Simulation summary

Crystal; Case; Theory; Remark; Result
free-standing rutile (P42/mnm) TiO₂(100) slab with 10 cation layers; before adsorption; r²SCAN+rVV10; not checked against measurements; "mean bond length in cation plane 7 from the higher-E_vac surface 1.952 Å; mean bond length in cation plane 8 from the higher-E_vac surface 1.951 Å; mean bond length in cation plane 9 from the higher-E_vac surface 1.938 Å; mean bond length in cation plane 10 from the higher-E_vac surface 1.883 Å"
freestanding (011)-oriented ZrO₂ thin film 8 cation layers thick, cut from the ferroelectric orthorhombic Pca2_1 phase; polar axis: c, biaxial strain: -3%, adsorbates per 36 Å² cell: 1 OH⁻ (positive face) + 1 H⁺ (negative face); r²SCAN+rVV10; "not checked against measurements; it may have no barrier to the lower form; only metastable"; "mean bond length in cation plane 7 from the P+ surface 2.150 Å; mean bond length in cation plane 8 from the P+ surface 2.115 Å"